Computed values

Calculations on monoclinic CuMg₂V₂O₈ in P2₁/c (absolute temperature 300 K) with DFT-r2SCAN yield a Λ_median of heat-carrying phonons of 57 nm, a v_median of heat-carrying phonons of 3.7 km/s and a median relaxation time τ of the heat carriers of 12 ps.

With r²SCAN+SOC, we obtain for conduction-band electrons in hexagonal AgAuAl₂O₄ in P6̄m2 (remark: The undoped crystal's own electrons and holes change the coefficient by 10 μV/K or more up to 10¹⁸ per cm³ at 600 K and up to 10¹⁹ at 900 K, and the second set's often at heavier doping and lower temperature too. Those values hang on the gap, and on giving electrons and holes the same relaxation time. r2SCAN usually makes a gap too narrow. HSE06 gives these bands a gap of 1.36 eV) a S (900 K, doping 1e+18 cm⁻³) of -77 uV/K, a S (900 K, doping 1e+19 cm⁻³) of -293 uV/K, a S (900 K, doping 1e+20 cm⁻³) of -212 uV/K and a S (900 K, doping 1e+21 cm⁻³) of -58 uV/K.